Calculated properties

Q: What does r2SCAN+rVV10 give for antipolar orthorhombic (Pbca) ZrO2 with Sc on 6.25% of the cation sites and compensating vacancies on 1.56% of the O sites (clamped to the polar phase's (111) plane at +2% biaxial strain, in its own lowest orientation, one quasi-random Zr30Sc2O63 cell)?
A: The Bader charge of Sc (average) is 2.12 e, the Bader charge of Zr (average) is 2.69 e and the Bader charge of O (average) is -1.35 e.

Q: What does r2SCAN+rVV10 give for Hf0.5Zr0.5O2:Sc (6.25 cat%) in the monoclinic P21/c phase with compensating V_O on 1.56% of sites (in-plane lattice fixed to the polar phase's (111) plane at 0% biaxial strain, most stable orientation of this phase, one Hf15Zr15Sc2O63 special quasirandom structure) (remark: the monoclinic phase is strongly distorted)?
A: The Bader charge of Sc (average) is 2.12 e, the Bader charge of Hf (average) is 2.73 e, the Bader charge of Zr (average) is 2.69 e and the Bader charge of O (average) is -1.36 e.

Task: estimate the r2SCAN+rVV10 result for monoclinic (P21/c) HfO2 with Sc on 6.25% of the cation sites and compensating vacancies on 1.56% of the O sites (clamped to the polar phase's (111) plane at -2% biaxial strain, in its own lowest orientation, one quasi-random Hf30Sc2O63 cell) (remark: the monoclinic phase is strongly distorted).
Answer: Bader charge of Sc (average) 2.11 e, Bader charge of Hf (average) 2.72 e and Bader charge of O (average) -1.36 e